First-principles data

Ta₃YO₉ (P2₁/m) by G0W0 from r²SCAN, with spin-orbit coupling where it matters, at 300 K → G0W0 electron density-of-states effective mass 1.49 m₀
InSbS₃ (Pnma) by G0W0 from r²SCAN, with spin-orbit coupling where it matters, at 300 K → G0W0 electron density-of-states effective mass 0.65 m₀
Ag2SiO3 (P212121) by G0W0 from r²SCAN, with spin-orbit coupling where it matters, at 300 K → G0W0 electron density-of-states effective mass 0.47 m₀
TiPb₃O₅ (P2₁) by G0W0 from r²SCAN, with spin-orbit coupling where it matters, at 300 K → G0W0 electron density-of-states effective mass 1.89 m₀